Task: estimate the GGA-PBEsol result for MgCdInGa3O8 (R3m).
Answer: E_f -1.9 eV/atom